Simulation summary

According to hybrid DFT (HSE06), the (11$\bar{2}$0) K$_4$ZnSb$_2$ surface (space group R$\bar{3}$m) (film 11.9 angstroms in thickness) has a calculated band-gap energy of 1.14 eV. At the DFT-PBEsol level, the (001) ScSbO$_4$ surface (space group P2$_1$/c) (film 5.3 angstroms in thickness) shows a calculated band-gap energy of 2.16 eV. According to BLYP, the (100) SrPtAuSn$_2$ surface (space group P4/nmm) (film 9.4 angstroms in thickness) has a calculated band-gap energy of 0.00 eV. According to hybrid DFT (HSE06), the (001) surface of ZrIr (space group Cmcm) (4.3 Å film) has a calculated band-gap energy of 0.00 eV.